First-principles data

crystal  symmetry  case  theory  remark  result  measured
GeSnSe2  Pma2  -  HSE06@PBE  -  calculated band gap E_g 0.71 eV  -
FePt  R-3m  -  r²SCAN+rVV10  -  calculated band gap E_g 0.00 eV  FePt (P4/mmm): band gap 0 eV (metallic, no gap)
In2GaAlSb4  R3m  -  r²SCAN  -  mean atomic volume 32.2 Å³/atom  -
SnS  -  2D sheet, isotropic in-plane strain of -1.5%  r²SCAN  doubtful: it relaxed to a cell whose proportions differ from the given one's by over 8%  ionization energy 4.95 eV  -
Ga7AlN8  Cm  -1.5% uniaxial deformation along [010]  GLLB-SC  -  calculated band gap E_g 3.25 eV  -
SiGe  P-3m1  -1.5% uniaxial deformation along [0001]  Tersoff (force field)  -  mean atomic volume 21.1 Å³/atom  -
MnTi2O4  Fd-3m  -  r²SCAN  -  net magnetization 0.43 μB/atom  -
SrCo3P  P4/nmm  -  GGA-PBE  -  cell parameter a 5.644 Å; cell parameter along the c axis 4.868 Å  -